{"formula": "CsPbI₂Cl", "sg": "Pmn2₁", "xc": "DFT-r2SCAN", "mean distance from Cl to its nearest neighbour [Å]": 2.854}
{"formula": "Cs2CaICl3", "sg": "Immm", "xc": "DFT-HSE06", "mean distance from Cl to its nearest neighbour [Å]": 2.732}
{"formula": "Cs₂GeBr₃Cl₂I", "sg": "Cm", "xc": "DFT-r2SCAN", "mean distance from Cl to its nearest neighbour [Å]": 2.310, "mean distance from Br to its nearest neighbour [Å]": 2.516}
{"formula": "Cs₂InBr₃Cl₂", "sg": "Cm", "xc": "DFT-r2SCAN", "mean distance from Cl to its nearest neighbour [Å]": 2.444, "mean distance from Br to its nearest neighbour [Å]": 2.646}